Computed values

Within r²SCAN, the (041) surface of Sc2Co3Ge5 (Cmc21) (no spin) is found to have an E_surf of 1.39 J m⁻².